Computed values

low-density amorphous InGaZnO4 (4.75 g/cm³), Zn atom (neighbours O at 1.86, 1.95, 2.00 and 2.18 Å; nearest metal Ga at 2.86 Å; 4.53 Å from the defect) at interstitial H (charge 0; as H on metal; nearest metals Zn at 1.6 Å, In at 2.1 Å, Zn at 3.2 Å, In at 3.5 Å and Ga at 3.6 Å) by r2SCAN meta-GGA (remark: a learned potential made the glass; the structure isn't a minimum in HSE06; the isotropic part lacks core polarization; this form is never the stable one in HSE06) => isotropic value of the ⁶⁷Zn hyperfine A tensor -4.3 MHz, smallest-magnitude principal component of the zinc-67 hyperfine interaction -1.4 MHz, intermediate-magnitude ⁶⁷Zn A-tensor principal component -4.4 MHz, largest-magnitude principal value of the ⁶⁷Zn hyperfine tensor -7.0 MHz